Q: What does r2SCAN, with independent particles give for rhombohedral Tm3MgRh4 [No. 166]?
A: The film's extinction coefficient k at 193 nm is 1.98, the film's refractive index n at 193 nm is 1.66 and the thickness for an optical density of 3 at 193 nm is 54 nm.

Task: estimate the r2SCAN, with independent particles result for Ti3Ni13 [P-6m2].
Answer: film's extinction coefficient k at 193 nm 1.97 and film's refractive index n at 193 nm 0.97

Q: What does r2SCAN, with independent particles give for C15 LaMg2 [Fd-3m]?
A: The film's extinction coefficient k at 193 nm is 1.69, the film's refractive index n at 193 nm is 0.32 and the thickness for an optical density of 3 at 193 nm is 72 nm.

Q: What does r2SCAN, with independent particles give for tetragonal Ta5Nb5Mo2 [No. 123]?
A: The film's extinction coefficient k at 193 nm is 3.10, the film's refractive index n at 193 nm is 1.09 and the thickness for an optical density of 3 at 193 nm is 35 nm.

Q: What does r2SCAN, with independent particles give for hexagonal Hf2RuAl3 [No. 194]?
A: The film's extinction coefficient k at 193 nm is 2.17, the film's refractive index n at 193 nm is 2.20 and the thickness for an optical density of 3 at 193 nm is 48 nm.

Q: What does r2SCAN, with independent particles give for monoclinic Sr3CaPt [No. 8]?
A: The film's extinction coefficient k at 193 nm is 1.05, the film's refractive index n at 193 nm is 0.96 and the thickness for an optical density of 3 at 193 nm is 106 nm.

Task: estimate the r2SCAN, with independent particles result for trigonal V2Ru3Si [No. 164].
Answer: film's extinction coefficient k at 193 nm 2.56, film's refractive index n at 193 nm 1.27 and thickness for an optical density of 3 at 193 nm 43 nm

Q: What does r2SCAN+rVV10, with independent particles give for rhombohedral Rh2Cu3 [No. 166]?
A: The film's extinction coefficient k at 193 nm is 1.83, the film's refractive index n at 193 nm is 1.03 and the thickness for an optical density of 3 at 193 nm is 62 nm.